Task: estimate the HSE06 ΔSCF on r2SCAN+rVV10 geometries result for a surface Hf atom (bonded to 6 O, and to Cl of the adsorbate; 3.2 Å below the adsorbate-free surface's top heavy atom; one of 2 alike) beside reacted WCl6 (split into Cl5W (on Hf and O) and Cl (on Hf)) on HfO₂ (amorphous, 6.7 surface OH per nm²) (coverage 0.84 per nm²) (remark: its lab check passed, but had no case like this; one small patch, and a learned potential made the glass; its calibration, in a metal, may not carry over; other products may be lower; less sure for a transition metal in a compound).
Answer: Hf 4f7/2 BE (vs. E_vac of the adsorbate-free surface, one-point calibration to experiment) 21.25 eV